Calculated properties

Compound & Space group & System & Theory & Remark & Result \\
\hline
(01$\bar{1}$2) surface of α-AlF$_3$ at its hexacoordinate site & - & reaction Al(SCH3)3* → Al vacancy + Al(SCH3)3(g) at a top Al atom (originally bonded to 6 F), surface area of 1.92 nm² per cell & r²SCAN+rVV10 & not checked against measurements; a state may be metastable & energy required for desorption of the etch product 4.55 eV \\
zinc-blende gallium(III) arsenide & F$\bar{4}$3m, cubic & interstitial Fe atom, charge +1, spin 3/2, about C3v symmetry, nucleus: As with 4 Ga at 2.47 to 2.49 Å and 1 Fe at 2.88 Å, 2.88 Å from the atom with the most spin, mean of 3 alike & r²SCAN on HSE06 geometries & - & arsenic-75 quadrupolar coupling constant C$_Q$ 33.9 MHz; net unpaired spin inside the atomic Voronoi polyhedron -0.009 electrons \\
C on Si's site near the interface of SiO2 on the polar faces of 4H-SiC (model 3) & - & 3.2 Å into the 4H-SiC from interface 1, the Si face, (0001), of 4H-SiC against SiO2, at a site bonded to 4 C, Fermi level at the VBM of 4H-SiC, against graphite and Si & r2SCAN meta-GGA & one site in one model; not checked against measurements & ΔH$_f$ (q = +1) 4.36 eV; ΔH$_f$ (q = 0) 4.19 eV; ΔH$_f$ (q = -1) 6.52 eV \\
intermediate of the gas-phase ligand exchange Sc(Me-amd)Cp2 + Si2H6 → ScHCp2 + CH3NC(CH3)N(CH3)SiH2SiH3 & - & singlet, with both the old and the new bonds; Me-amd: N,N'-dimethylacetamidinate & PW6B95-D3(BJ)//ωB97X-D3(BJ) & not checked against measurements & 298 K enthalpy referenced to the isolated reactants 32.5 kJ mol⁻¹ \\
A-type lanthanum(III) oxide & - & vacancy–Hf defect pair ($\mathrm{V_{La}}$–$\mathrm{Hf_{La}}$), charge -3, spin 1/2, about C1 symmetry, nucleus: La with 7 O at 2.39 to 2.74 Å, 3.88 Å from the atom with the most spin & DD-PBE0 on HSE06 geometries & not fully relaxed; probably depends on the cell's size; the isotropic part lacks core polarization & isotropic HFCC for lanthanum-139 4.68 MHz; b(¹³⁹La) (A∥ = a$_{iso}$ + 2b) 7.76 MHz \\
SiH3 adsorbed on Si-terminated tetragonal MoSi2(112) precovered with 2.4 (CH3)3CN per nm² & - & 1.65 nm² cell & r²SCAN+rVV10//rev-vdW-DF2 & the same calculation in rev-vdW-DF2 missed its lab check on clean surfaces & formation energy referenced to gas-phase SiH$_4$ and H$_2$ -0.54 eV \\
V_Si near the interface of HfO$_2$/SiO$_2$ on Si(110) & - & Si side of interface 1 (upper Si(110) face adjoining SiO$_2$), depth 2.8 Å, site with 4 Si neighbors & TASK & one site in one model; includes a wider rearrangement of the stack; not converged with the cell's size; the same calculation in HSE06 missed its lab check & Hubbard U of the defect level, U_eff, with q = +1 as the middle charge state -0.64 eV \\
the reaction Sc(Me-amd)Cp2* → Sc(CH3NC(CH3)NCH2)Cp2* + H* on Al/Sc-terminated Al3Sc(111) precovered with 6.9 H per nm² & - & 2.03 nm² cell, Me-amd: N,N'-dimethylacetamidinate & harmonic transition-state theory on rev-vdW-DF2 & this method missed its lab check on clean surfaces' barriers; the search may have missed a lower arrangement of the layer; may be too fast, as any rise to the separated fragments isn't counted & 200 °C forward rate constant, log10(k/s⁻¹) -0.8; 300 °C forward rate constant, log10(k/s⁻¹) 1.4; 400 °C forward rate constant, log10(k/s⁻¹) 3.0; log10(s$_r$) at 300 °C, with s$_r$ the reactive sticking coefficient without blocking by the layer -9.7 \\
GeAsSe & Pnna, orthorhombic & B replacing Se & HSE06 hybrid DFT & a charge may not be stable & zero-phonon line for hole capture in charge state 0 1.19 eV; relaxation energy E$_{rel}$ (hole capture, initial charge 0) 1.02 eV; classical activation barrier to radiationless hole capture at a centre of charge 0 0.01 eV \\
Ti$_3$AlC(001)/a-HfO$_2$/Ti$_3$AlC(001) stack & - & Al atom (bonded to 8 Ti at 2.69 to 3.12 Å, 1 Hf at 2.79 Å and 1 La at 3.18 Å; bonded to the added La; in the electrode's outer plane) at La on Hf's site (2.7 Å into the amorphous HfO2 from the electrode's outer plane) in a stack & r²SCAN ΔSCF & atoms' shifts narrowly missed their lab check; one small model of the interface; the stack's own moments are left out; the frozen core made Al's shifts 12% off in test molecules & shift in the aluminum 2p binding energy from its average in the interior of the electrode in the structure without the defect -0.59 eV \\
clean Si-Co-Si trilayer-terminated CoSi$_2$(111) & - & Cl atom (in Cl3Ta; bonded to Ta, and to Si of the surface) of reacted TaCl5 (split into Cl3Ta (on Co and Si), Cl (on Si) and Cl (on Co and Si)), coverage 0.91 × 10¹⁴ cm⁻² & RPBE ΔSCF on r²SCAN+rVV10 geometries & not checked against measurements; other products may be lower & ΔE$_B$(Cl 2p3/2) + Φ(adsorbate-free surface), relative to the average over 5 Cl bonded to Ta in gaseous TaCl$_5$ -2.15 eV \\
[Mn(HSO$_4$)(H$_2$O)$_5$]+ (solvent: water) & - & octahedral, sextet, ligand bound by 1 sulfuryl O, protonated at sulfuryl O; ligand, in any protonation state: sulfate & ωB97M-V/SMD//B3LYP-D4 with no outer waters & - & Wiberg bond order of the Mn–O bond to the ligand's sulfuryl group 0.16; Mn–O$_w$ Wiberg bond index (min) 0.12; largest Wiberg index between manganese and any aqua ligand 0.16 \\
NO adsorbed on α-cristobalite SiO2(101) with 4.9 Si-CH3 per nm² & - & coverage 0.61 per nm², intact & RPBE-D3//r²SCAN+rVV10 & not checked against measurements; at best metastable, as a reacted form is lower in r2SCAN+rVV10 & adsorption energy, defined as E(adsorbate/surface) − E(surface) − E(free adsorbate) -0.15 eV \\
Si2CN4 & Aea2 & interstitial Mn & HSE06 hybrid DFT & a lower state may be missing; less sure for a partly filled d or f shell; the host's gap may be too narrow; this method missed its lab check & (2−/−) thermodynamic transition level above the valence band edge 4.45 eV; (2−/−) thermodynamic transition level below the conduction band edge 1.34 eV \\
NiCl$_2$ bulk phase & R-3m & etch reaction NiCl2(s) + 2 Hacnac(g) → Ni(acnac)2(g) + 2 HCl(g) (acnac = 4-iminopent-2-en-2-olate) & ωB97M-V//r²SCAN+rVV10 & only r2SCAN+rVV10 has a lab check's verdict & overall ΔE per removed atom 1.87 eV \\
4H-SiC & P63mc & P on C's site, 4H polytype, quasi-cubic (k) C site, charge +1 & PBEsol (partly with r²SCAN force constants) + T-matrix & not checked against measurements; the defect's scattering is probably a little low; a charged defect's resonance can depend on the cell's size & minimum resonant phonon-scattering frequency, sharp or broad, from the phase shifts δ(ω) 6.9 THz \\